rhombohedral RbNdO2(10-14)/cubic LaAlO3(100) interface / r2SCAN+rVV10 / work of separation: 2.85 J m⁻² / shortest film–substrate distance: 1.82 Å / interface dipole barrier: -2.44 eV
monoclinic ScNbO4(110)/cubic BaSnO3(110) interface / r2SCAN+rVV10 / work of separation: 1.64 J m⁻² / shortest film–substrate distance: 1.98 Å / interface dipole barrier: 0.211 eV
Cmce Bi2TeO6(010) on Fm-3m MgSe(100) / r2SCAN+rVV10 / work of separation: 1.37 J m⁻² / shortest film–substrate distance: 2.00 Å / interface dipole barrier: 1.33 eV
I41/a BaMoO4(101) on P-3m1 Ge2Sb2Te5(0001) / r2SCAN+rVV10 / work of separation: 0.280 J m⁻² / shortest film–substrate distance: 3.20 Å / interface dipole barrier: -0.417 eV
NaCl-type TbN(100) with a cubic SrTiO3(100) overlayer / r2SCAN+rVV10 with HSE06 band edges (remark: 4f levels left out) / band offset VBM(SrTiO3) − VBM(TbN): -1.87 eV / band offset CBM(SrTiO3) − CBM(TbN): 0.735 eV
GaAs0.5Sb0.5/AlAs0.5Sb0.5 on InP(001) / HSE06 + SOC / band offset CBM(AlAs0.5Sb0.5) − CBM(GaAs0.5Sb0.5): 0.379 eV / band offset VBM(GaAs0.5Sb0.5) − VBM(AlAs0.5Sb0.5): 0.446 eV / calculated E_g(GaAs0.5Sb0.5): 0.741 eV / calculated E_g(AlAs0.5Sb0.5): 1.57 eV
P63/mmc MoTe2(0001) on Fm-3m PbSe(100), fit 2 / r2SCAN+rVV10 with HSE06 band edges / band offset VBM(MoTe2) − VBM(PbSe): -0.494 eV / band offset CBM(MoTe2) − CBM(PbSe): 0.404 eV
I4/mcm KN3(001) on Fd-3m Si(100) / r2SCAN+rVV10 / shortest film–substrate distance: 1.77 Å / interface dipole barrier: -0.305 eV